Calculated properties

We ran TASK on O vacancy with added S near the amorphous SiO2/amorphous InGaZnO4 interface (z = 0.8 Å into amorphous InGaZnO4, with z = 0 at interface 1) (remark: one site in one model; the glass itself may hold the carrier; includes a wider rearrangement of the stack; an unsure charge correction; the same calculation in HSE06 missed its lab check) and found that its +4/+2 trap level above the valence band edge of amorphous InGaZnO4 is 0.81 eV.

We ran HISS on O vacancy with added N near the amorphous Al2O3/amorphous InGaZnO4 interface (z = 1.6 Å into amorphous InGaZnO4, with z = 0 at interface 2) (remark: one site in one model; a metastable level in HSE06; the same calculation in HSE06 missed its lab check) and found that its +1/0 trap level above the valence band edge of amorphous InGaZnO4 is 1.94 eV and its 0/-1 trap level above the valence band edge of amorphous InGaZnO4 is 2.28 eV.